Calculated properties

At the r²SCAN, from the Fermi surface level, Y5Pt2 (C2/c) shows a mean plasma frequency of 1.92 eV.
At the r²SCAN, from the Fermi surface level, Ba3InN (C2/m) shows a mean plasma frequency of 1.43 eV.
At the r²SCAN+rVV10, from the Fermi surface level, In10Pb3Te3 (P4/mmm) shows a mean plasma frequency of 5.25 eV.
According to r²SCAN+rVV10, from the Fermi surface, Li2ZnSi (P6_3/mmc) has a mean plasma frequency of 3.02 eV.
At the r²SCAN+rVV10, from the Fermi surface level, Ti2Mo3Si3 (I4/m) shows a mean plasma frequency of 2.57 eV.
According to r²SCAN+rVV10, from the Fermi surface, Lu2Ir2Ge (Immm) has a mean plasma frequency of 4.59 eV.
At the r²SCAN+rVV10, from the Fermi surface level, Sr3GeN (Pnma) shows a mean plasma frequency of 2.43 eV.
According to r²SCAN, from the Fermi surface, LaRu2P2 (I4/mmm) has a mean plasma frequency of 4.37 eV.
According to r²SCAN, from the Fermi surface, ScPtAl (Pnma) has a mean plasma frequency of 3.73 eV.
At the r²SCAN+rVV10, from the Fermi surface level, LuIrSn (P-62m) shows a mean plasma frequency of 3.81 eV.
At the PBEsol, from the Fermi surface level, Zr7Zn (Cmm2) shows a mean plasma frequency of 2.14 eV.
According to r²SCAN, from the Fermi surface, ThRh2Ge2 (I4/mmm) has a mean plasma frequency of 3.75 eV.